antifluorite Rh₂P by phonons alone in PBEsol, at 300 K, with spin-orbit coupling → phonon-limited resistivity at 300 K, with spin-orbit coupling 3.97 μΩ cm, mean free path of electrons at 300 K, with spin-orbit coupling 24.5 nm
BeHf₃B₅ [P-62m, hexagonal] by phonons alone in PBEsol, at 300 K, with spin-orbit coupling → phonon-limited resistivity at 300 K, with spin-orbit coupling 7.84 μΩ cm, mean free path of electrons at 300 K, with spin-orbit coupling 20.4 nm
rocksalt BiSc by phonons alone in PBEsol, at 300 K, with spin-orbit coupling → phonon-limited resistivity at 300 K, with spin-orbit coupling 22.40 μΩ cm, mean free path of electrons at 300 K, with spin-orbit coupling 17.4 nm
Pt₅Te₆ [R-3m, rhombohedral] by phonons alone in PBEsol, at 300 K, with spin-orbit coupling → phonon-limited resistivity at 300 K, with spin-orbit coupling 21.31 μΩ cm, mean free path of electrons at 300 K, with spin-orbit coupling 8.8 nm
ZrHf₃C₄ [Pm-3m, cubic] by phonons alone in PBEsol, at 300 K, with spin-orbit coupling → phonon-limited resistivity at 300 K, with spin-orbit coupling 15.98 μΩ cm, mean free path of electrons at 300 K, with spin-orbit coupling 23.8 nm
Ir₈MgSc₄Lu₃ [Pm-3m, cubic] by phonons alone in PBEsol, at 300 K, with spin-orbit coupling → phonon-limited resistivity at 300 K, with spin-orbit coupling 3.31 μΩ cm, mean free path of electrons at 300 K, with spin-orbit coupling 72.6 nm
PtTe [P63mc] by phonons alone in PBEsol, at 300 K, with spin-orbit coupling → phonon-limited resistivity at 300 K, with spin-orbit coupling 28.99 μΩ cm, mean free path of electrons at 300 K, with spin-orbit coupling 5.5 nm